{"formula": "clean Si(001)-2×1, with its top layer of P", "case": "neutral S atom on Si's site, 2.36 nm² cell", "xc": "RPBE//r2SCAN+rVV10", "remark": "r2SCAN+rVV10 missed its lab check; may include the trapping of the dopant's carrier; the dopant has lost some of that site's bonds", "E_seg(9→4), inter-row site, negative = favourable [eV]": -0.05}